DFT results

We ran HSE06 on r²SCAN+rVV10 geometries on wurtzite AlN co-doped with Mg (16.7% of cation sites) and Zr (16.7% of cation sites) ((0001) film at -3% biaxial strain, one quasi-random Al32Mg8Zr8N48 cell, lowest unconstrained path found for polarization reversal in 48 formula units) and found that its calculated band gap (at the transition state) is 3.0 eV.
When zinc blende Al0.75Sc0.25N with P on 2.08% of the anion sites (stress-free, one quasi-random Al36Sc12PN47 cell) is calculated with r²SCAN+rVV10 (remark: the same calculation in HSE06 missed its lab check), the calculated band gap (counting any defect levels) is 2.8 eV.
When rutile TiO$_{2}$ with 1 Ti replaced by Ga and 1 by V in a supercell of 16 formula units (lowest arrangement found, stress-free, space group Cm) is calculated with HSE06 on r²SCAN+rVV10 geometries (remark: not checked against measurements), the calculated band gap is 3.0 eV.
We ran r²SCAN+rVV10 on a bilayer of H-WSeTe (Se-W-Te from the bottom) on H-WSeTe (Te-W-Se from the bottom) in AbA CbC stacking (sites lettered from the bottom, anions in capitals) (remark: not checked against measurements) and found that its calculated band gap is 1.0 eV.
When polar orthorhombic (Pca21) ZrO2 with Mg on 6.25% of the cation sites and Ta on 12.5% of the cation sites (stress-free, one quasi-random Zr26Ta4Mg2O64 cell) is calculated with HSE06 hybrid DFT (remark: not checked against measurements), the calculated band gap (counting any defect levels) is 5.1 eV.
When perovskite BaTiO3 with 6 Sr for Ba and 6 Hf for Ti in 8 formula units (one quasi-random cell, stress-free, space group Cc) is calculated with DFT-LDA (remark: not checked against measurements), the calculated band gap is 3.0 eV.
We ran HSE06 on r²SCAN+rVV10 geometries on polar orthorhombic Hf$_{0.5}$Zr$_{0.5}$O$_{2}$ (space group Pca2_1) with 3.12% of the cations replaced by Ca and 3.12% by W (stress-free, one quasi-random Hf15Zr15CaWO64 cell, uniform polarization reversal with oxygen crossing the cation planes, through Pbcm) and found that its calculated band gap (at the transition state) is 3.8 eV.
When a monoclinic (P21/c) HfO$_{2}$ supercell with 6.25 Sr atoms per 100 cation sites and 3.12 compensating vacancies per 100 O sites, with the dopants filling consecutive cation planes stacked along [001] of the polar phase (stress-free, Hf30Sr2O62 cell) is calculated with HSE06 on r²SCAN+rVV10 geometries (remark: not checked against measurements), the calculated band gap (counting any defect levels) is 5.5 eV.